Calculated properties

potassium metaarsenate (No. 60), gap: G0W0, wavelength: 589, thickness: 500 / r2SCAN with independent particles and G0W0's gap / absorption coefficient at 589 nm 0.00 per μm
Na2Mn3Cl8 (No. 166), gap: HSE06, wavelength: 589, thickness: 500 / an independent-particle absorption spectrum (r2SCAN+U+rVV10, shifted to HSE06's gap) / absorption coefficient at 589 nm 0.00 per μm / theoretical maximum solar cell efficiency for a film 500 nm thick 0.0 %